monoclinic TlCrS2 in No. 11
functional: HSE
computed E_g: 1.1 eV

rhombohedral Sc2MgHf in No. 166
functional: r²SCAN
unsigned on-site spin magnetic moment (Sc, w/ SOC): 0.21 Bohr magnetons